r2SCAN molecular dynamics predicts that one impact of a neutral 50 eV Ar atom on Mo(110) surface with θ_O = 0.5 ML in threefold hollow sites and (2×1) order (incident at 55° from the normal, on a line that passes 1.28 Å from O 1.1 Å above the top and 1.56 Å from Mo at the top, slab at 0 K, depths below the host's highest atom, negative above it) (remark: one trajectory, not a mean) has a depth of the impinging particle after 26.8 fs of simulation time of -2.17 Å, a depth of the impinging particle after 31.5 fs of simulation time of -1.99 Å, a depth of the impinging particle after 50.7 fs of simulation time of -1.70 Å, a depth of the impinging particle after 61.7 fs of simulation time of -1.96 Å, a depth of the impinging particle after 80.2 fs of simulation time of -3.00 Å and a depth of the impinging particle after 104 fs of simulation time of -4.54 Å.
r2SCAN molecular dynamics predicts that one impact of a neutral 35 eV Ar atom on p(2×2)-reconstructed clean Si(100) with buckled dimers (incidence angle 0° from the normal, aiming point displaced 0.1 Å from the centre of the widest gap between the outermost atoms, closest approach of the incident line 2.00 Å to Si 1.4 Å down and 0.10 Å to Si 2.7 Å down from the top, substrate temperature 0 K, depths taken below the uppermost host atom, with negative values above it) (remark: the slab is thin for this impact; one trajectory, not a mean) has a depth of the impinging particle after 31.1 fs of simulation time of 1.43 Å, a depth of the impinging particle after 38.8 fs of simulation time of 1.74 Å, a depth of the impinging particle after 201.2 fs of simulation time of 3.36 Å, a depth of the impinging particle after 369.2 fs of simulation time of 1.96 Å, a depth of the impinging particle after 528.2 fs of simulation time of -0.25 Å and a depth of the impinging particle after 651.2 fs of simulation time of -2.76 Å.
r2SCAN molecular dynamics gives one impact of a neutral 5 eV O atom on free monolayer of h-BN (incident along the normal, aimed at a point 0.1 Å from the highest B atom, on a line that passes 0.10 Å from B at the top and 1.38 Å from N at the top, slab at 0 K, depths below the host's highest atom, negative above it) (remark: one trajectory, not a mean) a depth of the impinging particle after 1.2 fs of simulation time of -3.11 Å, a depth of the impinging particle after 9.2 fs of simulation time of -2.48 Å, a depth of the impinging particle after 17.3 fs of simulation time of -1.85 Å, a depth of the impinging particle after 26.8 fs of simulation time of -1.21 Å, a depth of the impinging particle after 50.7 fs of simulation time of -1.64 Å and a depth of the impinging particle after 70.4 fs of simulation time of -2.17 Å.
r2SCAN molecular dynamics gives one impact of a neutral 25 eV Ar atom on SiO2(101) (α-cristobalite), 4.9 nm⁻² single silanols + 2.5 nm⁻² added HCl (incident along the normal, aimed at a point 0.1 Å from the highest Si atom, on a line that passes 1.16 Å from H 0.5 Å above the top and 0.81 Å from O 0.1 Å below the top, slab at 0 K, depths below the host's highest atom, negative above it) (remark: one trajectory, not a mean) a depth of the impinging particle after 1.2 fs of simulation time of -3.85 Å, a depth of the impinging particle after 7.1 fs of simulation time of -3.20 Å, a depth of the impinging particle after 13 fs of simulation time of -2.55 Å, a depth of the impinging particle after 19 fs of simulation time of -1.91 Å, a depth of the impinging particle after 26.3 fs of simulation time of -1.19 Å and a depth of the impinging particle after 27.6 fs of simulation time of -1.08 Å.
r2SCAN molecular dynamics gives one impact of a neutral 25 eV Ar atom on OH/NH-terminated β-Si3N4(0001) (6.0 and 6.0 nm⁻², respectively) (along the normal, aimed 0.1 Å from the highest Si atom, closest distance of the line 0.96 Å to O 1.2 Å above the top and 1.84 Å to H 1.1 Å above the top, with the slab at 0 K, depths taken from the host's highest atom, positive beneath, negative above) (remark: one trajectory, not a mean) a depth of the impinging particle after 1.2 fs of simulation time of -4.36 Å, a depth of the impinging particle after 7.1 fs of simulation time of -3.71 Å, a depth of the impinging particle after 13 fs of simulation time of -3.07 Å, a depth of the impinging particle after 19.1 fs of simulation time of -2.46 Å, a depth of the impinging particle after 20.3 fs of simulation time of -2.34 Å and a depth of the impinging particle after 27.1 fs of simulation time of -1.82 Å.